First-principles data

[r2SCAN] MgS8V4(001) surface (F-43m), 4.9 Å film: largest local spin magnetic moment μ_spin = 1.457 μB
[MS2] Fe12Ge3Si (Pm-3m): largest local spin magnetic moment μ_spin = 2.571 μB
[WC] Ca2NiO4 (Fd-3m): largest local spin magnetic moment μ_spin = 1.944 μB
[PBEsol] Al4Fe5Si (P4/mmm): largest local spin magnetic moment μ_spin = 0.744 μB
[LDA] CaMg2S3 (P-3m1), neutral Mg interstitial, 24-atom cell: largest local spin magnetic moment μ_spin = 0.000 μB
[HSE06] Br2Cl4K2Mn (I4/mmm): largest local spin magnetic moment μ_spin = 3.319 μB
[BEEF-vdW] DySI (Pmmn) (remark: not the ground state): largest local spin magnetic moment μ_spin = 4.696 μB
[PBEsol+SOC] scheelite-type praseodymium(III) arsenate: largest local spin magnetic moment μ_spin = 1.834 μB, maximum absolute local orbital moment = 1.378 μB
[LDA+U] ilmenite nickel(II) titanate (R-3) (remark: not the ground state): largest local spin magnetic moment μ_spin = 1.739 μB [experimental value: ordered moment 2.25 μB (ilmenite, for Ni)]
[HSE12s] Ir2NiO6(001) surface (P42/mnm), 4.6 Å film: largest local spin magnetic moment μ_spin = 1.764 μB
[TASK] monoclinic lithium hexafluorovanadate(III): largest local spin magnetic moment μ_spin = 1.966 μB
[r2SCAN] O8Ti2VW(100) surface (Cmmm), 9.8 Å film (remark: not the ground state): largest local spin magnetic moment μ_spin = 1.944 μB
[vdW-DF2] InMn2O6Ta (R3): largest local spin magnetic moment μ_spin = 4.465 μB
[r2SCAN] IrNiO6Sr2 (I4/m): largest local spin magnetic moment μ_spin = 1.773 μB
[LDA+U] AlCuF6(11-20) surface (R-3), 4.8 Å film: largest local spin magnetic moment μ_spin = 0.001 μB
[PBEsol] B2CuO6Sn (P-1): largest local spin magnetic moment μ_spin = 0.657 μB